We ran GGA-PBEsol on SiO2 in P42/mnm (rutile structure, uniaxial tensile stress along [001]) (remark: past the first instability in r2SCAN) and found that its true stress in tension at 32.5% strain is 60.9 GPa.

We ran r²SCAN on an ordered alloy with Y on 1 of 4 Al sites in AlN in P63mc (wurtzite structure, neutral Al3YN4 cell of symmetry P3m1, Y fills whole (0001) planes, in tension along [0001], other stresses relaxed) (remark: the cell distorts with no load, and only one orientation of that was followed; a plane has slipped, so the cell is no longer wurtzite) and found that its true stress in tension at 1% strain is 3.57 GPa, its true stress in tension at 2.5% strain is 8.85 GPa, its true stress in tension at 5% strain is 17.2 GPa, its true stress in tension at 7.5% strain is 24.6 GPa, its true stress in tension at 10% strain is 30.2 GPa and its true stress in tension at 12.5% strain is 33.8 GPa.

When an ordered alloy with N on 1 of 8 P sites in InP in F-43m (cell formula In8P7N, SG F-43m, charge 0, tensile axis [111], other σij = 0) is calculated with r²SCAN, the true stress in tension at 1% strain is 1.14 GPa, the true stress in tension at 2.5% strain is 2.87 GPa, the true stress in tension at 5% strain is 5.63 GPa, the true stress in tension at 7.5% strain is 8.10 GPa, the true stress in tension at 8.8% strain is 9.14 GPa and the true stress in tension at 10% strain is 10.0 GPa.

We ran r²SCAN on Co in Fm-3m (stretched along [100], otherwise unconstrained) (remark: past the first instability in PBEsol) and found that its true stress in tension at 50% strain is 37.0 GPa.